crystal & space group & method & result \\
\hline
GeO2 & Pnma & the study of doping limits (r2SCAN, against HSE06's band edges) & Fermi-level limit for hole doping, measured upward from the top of the valence band 1.14 eV; n-type doping limit below the CBM -0.73 eV \\
Sr2H3Br & P-3m1 & the study of doping limits (r2SCAN, against HSE06's band edges) & Fermi-level limit for hole doping, measured upward from the top of the valence band 1.41 eV; n-type doping limit below the CBM 0.23 eV; lesser of the p-type doping limit above EV and the n-type doping limit below EC 0.23 eV \\
defect chalcopyrite In2CdSe4 & - & the study of doping limits (r2SCAN+rVV10, against HSE06's band edges) & Fermi-level limit for hole doping, measured upward from the top of the valence band 0.82 eV; n-type doping limit below the CBM -0.27 eV \\
rock-salt BaSe & Fm-3m & the study of doping limits (r2SCAN, against HSE06's band edges) & Fermi-level limit for hole doping, measured upward from the top of the valence band -0.38 eV; n-type doping limit below the CBM -1.57 eV \\
ZnKP & P-6m2 & the study of doping limits (r2SCAN, against HSE06's band edges) & Fermi-level limit for hole doping, measured upward from the top of the valence band -0.88 eV; n-type doping limit below the CBM -0.59 eV \\
GaLi3N2 & Ia-3 & the study of doping limits (r2SCAN, against HSE06's band edges) & Fermi-level limit for hole doping, measured upward from the top of the valence band 0.47 eV; n-type doping limit below the CBM 1.10 eV \\
Sr3BN3 & P4/mmm & the study of doping limits (r2SCAN, against HSE06's band edges) & Fermi-level limit for hole doping, measured upward from the top of the valence band -0.12 eV; n-type doping limit below the CBM -0.58 eV \\
Ba2SiTe4 & P21/m & the study of doping limits (r2SCAN+rVV10, against HSE06's band edges) & Fermi-level limit for hole doping, measured upward from the top of the valence band -0.21 eV \\